| Formula | Symmetry | System | observed | Theory | Result |
|---|---|---|---|---|---|
| tetragonal CeZrS$_4$ | P4/nmm | superlattice with 2/2 periodicity | - | MS-PBEl | threshold energy for strong absorption (10 per micrometer) 1.306 eV; spectral reflectance at 589 nm 35.66 %; refractive index at 589 nm 3.050; imaginary refractive index (589 nm) 1.600; refractive index at 193 nm 1.931; imaginary refractive index (193 nm) 1.699 |
| tetragonal BaCdBiH | P4/nmm | - | - | r2SCAN | threshold energy for strong absorption (10 per micrometer) 1.752 eV; spectral reflectance at 589 nm 44.41 %; refractive index at 589 nm 4.561; imaginary refractive index (589 nm) 1.376; refractive index at 193 nm 0.893; imaginary refractive index (193 nm) 1.631 |
| K2Na2PoTe | P4mm | 1 + 1 superlattice | - | r2SCAN-L | threshold energy for strong absorption (10 per micrometer) 3.174 eV; spectral reflectance at 589 nm 18.44 %; refractive index at 589 nm 2.504; imaginary refractive index (589 nm) 0.041; refractive index at 193 nm 1.212; imaginary refractive index (193 nm) 1.610 |
| tetragonal ordered CuAl$_{0.5}$Ga$_{0.5}$S$_2$ | I$\bar{4}$ | superlattice with 1/1 periodicity | - | BEEF-vdW | threshold energy for strong absorption (10 per micrometer) 2.243 eV; spectral reflectance at 589 nm 27.68 %; refractive index at 589 nm 3.199; imaginary refractive index (589 nm) 0.248; refractive index at 193 nm 2.502; imaginary refractive index (193 nm) 1.565 |
| rhombohedral potassium metaniobate | - | - | KNbO3 (Amm2): refractive index = 2.2 (single crystal, at 633 nm) | MS0 | threshold energy for strong absorption (10 per micrometer) 4.026 eV; spectral reflectance at 589 nm 15.43 %; refractive index at 589 nm 2.294; imaginary refractive index (589 nm) 0.000; refractive index at 193 nm 0.856; imaginary refractive index (193 nm) 1.157 |
| GeSe2 | I-42d | - | GeSe2 (phase not stated): refractive index = 2.83 (at 589 nm, middle principal value) | MVS | threshold energy for strong absorption (10 per micrometer) 3.027 eV; spectral reflectance at 589 nm 21.20 %; refractive index at 589 nm 2.707; imaginary refractive index (589 nm) 0.000; refractive index at 193 nm 1.877; imaginary refractive index (193 nm) 1.704 |
| β-RbCuC$_2$ | - | - | - | PBEsol | threshold energy for strong absorption (10 per micrometer) 2.044 eV; refractive index at 193 nm 1.655; imaginary refractive index (193 nm) 0.488 |
| tetragonal B$_2$AsP | P$\bar{4}$m2 | superlattice with 4/4 periodicity | - | HSE06 | threshold energy for strong absorption (10 per micrometer) 4.275 eV; spectral reflectance at 589 nm 24.30 %; refractive index at 589 nm 2.944; imaginary refractive index (589 nm) 0.001; refractive index at 193 nm 4.768; imaginary refractive index (193 nm) 1.837 |
| monoclinic CaBiSbO$_4$ | Cm | superlattice with 1/1 periodicity | - | HSE06 | threshold energy for strong absorption (10 per micrometer) 4.143 eV; spectral reflectance at 589 nm 15.64 %; refractive index at 589 nm 2.308; imaginary refractive index (589 nm) 0.000; refractive index at 193 nm 2.495; imaginary refractive index (193 nm) 1.218 |
| tetragonal KCuC$_2$ | P4$_2$/mmc | - | - | PBEsol | threshold energy for strong absorption (10 per micrometer) 2.249 eV; spectral reflectance at 589 nm 21.43 %; refractive index at 589 nm 2.705; imaginary refractive index (589 nm) 0.210; refractive index at 193 nm 1.523; imaginary refractive index (193 nm) 0.571 |
| SnGeO4 | Cmmm | - | - | DD-RSH-CAM | threshold energy for strong absorption (10 per micrometer) 6.147 eV; spectral reflectance at 589 nm 8.730 %; refractive index at 589 nm 1.839; imaginary refractive index (589 nm) 0.000; refractive index at 193 nm 2.088; imaginary refractive index (193 nm) 0.183 |
| scheelite-type zirconium orthogermanate | - | - | - | PBEsol | threshold energy for strong absorption (10 per micrometer) 4.336 eV; spectral reflectance at 589 nm 15.63 %; refractive index at 589 nm 2.307; imaginary refractive index (589 nm) 0.000; refractive index at 193 nm 2.726; imaginary refractive index (193 nm) 1.143 |
| cubic strontium titanium trioxide | Pm$\bar{3}$m | - | refractive index = 2.38 (cubic perovskite, single crystal, n0) | PBEsol | threshold energy for strong absorption (10 per micrometer) 2.670 eV; refractive index at 589 nm 2.751; imaginary refractive index (589 nm) 0.011; refractive index at 193 nm 1.931 |
| monoclinic TiSnO$_4$ | P2/c | superlattice with 1/1 periodicity | - | r2SCANh | threshold energy for strong absorption (10 per micrometer) 4.497 eV; spectral reflectance at 589 nm 14.68 %; refractive index at 589 nm 2.242; imaginary refractive index (589 nm) 0.000; refractive index at 193 nm 2.175; imaginary refractive index (193 nm) 1.038 |
| Al2SeSCl2 | Pm | - | - | evGW0@r2SCAN | threshold energy for strong absorption (10 per micrometer) 6.582 eV; spectral reflectance at 589 nm 9.722 %; refractive index at 589 nm 1.906; imaginary refractive index (589 nm) 0.000; refractive index at 193 nm 2.531; imaginary refractive index (193 nm) 0.089 |
| tetragonal ZrSnSi$_2$O$_8$ | I$\bar{4}$ | superlattice with 1/1 periodicity | - | HSE06 | threshold energy for strong absorption (10 per micrometer) 5.495 eV; spectral reflectance at 589 nm 10.39 %; refractive index at 589 nm 1.952; imaginary refractive index (589 nm) 0.000; refractive index at 193 nm 2.245; imaginary refractive index (193 nm) 0.295 |